First-principles data

compound, space group, case, theory, remark, ionization energy [eV]
Mo2BaF8, Immm, "(010)-oriented surface, 8.3 Å film", r2SCAN, not the ground state, 5.5